Computed values

Task: estimate the ωB97M-V without VV10//ωB97X-D3(BJ) result for gaseous ScHCl2 (name: dichlorohydridoscandium).
Answer: dipole moment 0.33 D

Q: What does LAK ΔSCF on r2SCAN geometries give for a Ga atom (neighbours O at 1.79, 1.85, 1.86 and 1.88 Å; nearest metal Ga at 2.99 Å; 2.33 Å from the defect) at interstitial H (charge +1; as a hydroxyl; nearest metals Ga at 2.3 Å, Zn at 2.6 Å, Zn at 2.7 Å, Ga at 2.9 Å and In at 3.1 Å) in reduced-density amorphous InGaZnO₄ (ρ = 5.53 g cm⁻³) (remark: not checked against measurements; a learned potential made the glass; without the cell's charged background, about 0.2 eV higher per unit of positive charge)?
A: The core-level Ga 2p binding-energy shift (relative to its element's mean in the defect-free film) is 0.60 eV.